Computed values

r2SCAN predicts that InSc$_2$B$_2$ (Cmmm) has an imaginary part of the interband dielectric function at 3 eV of 13 and an imaginary part of the interband dielectric function at 5 eV of 8.7.
r2SCAN predicts that AgPdO$_5$As (C2/c) has an average Bader volume per Ag atom of 16.8 Å3, an average Bader volume per Pd atom of 11.2 Å3, an average Bader volume per As atom of 8.0 Å3 and an average Bader volume per O atom of 12.5 Å3.
r2SCAN+U gives Ti$_2$MgO$_4$ (P1) a C24 of 8.6 GPa, a C25 of 2.4 GPa, a C26 of -0.8 GPa, a C34 of 1.4 GPa, a C35 of -3.4 GPa and a C36 of 5.6 GPa.
r2SCAN predicts that CaBi2TiO6 (R3) has a Ti quadrupolar coupling constant C$_Q$ (absolute value) of 18.2 MHz and a frequency of the uppermost Ti NQR line of 3.89 MHz.
r2SCAN gives Ni$_3$Ge$_4$ (C2/m) a C11 of 232 GPa, a C12 of 103 GPa, a C13 of 95.5 GPa, a C22 of 206 GPa, a C23 of 113 GPa and a C33 of 230 GPa.
r2SCAN shifted to the HSE06 gap predicts that ReLiNa$_4$O$_6$ (C2/m) has a long-wavelength refractive index of 2.01, a high-frequency dielectric constant ε$_∞$ of 4.04, an index of refraction at 589 nm of 2.10, a birefringence Δn at long wavelengths of 0.075, a birefringence at 589 nm of 0.086 and an Abbe value of 14.
r2SCAN+rVV10 shifted to the HSE06 gap gives NpRb$_2$Br$_2$Cl$_4$ (I4/mmm) a long-wavelength refractive index of 1.74, a high-frequency dielectric constant ε$_∞$ of 3.03, an index of refraction at 589 nm of 1.77, a birefringence Δn at long wavelengths of 0.026, a birefringence at 589 nm of 0.031 and an Abbe value of 34.
r2SCAN predicts that Zn$_3$AuLa (Cmcm) has a L* (CIELAB colour) of 82, an a* value of -2, a CIELAB yellow-blue coordinate b* of 2 and a CIE 1976 a,b chroma of 3.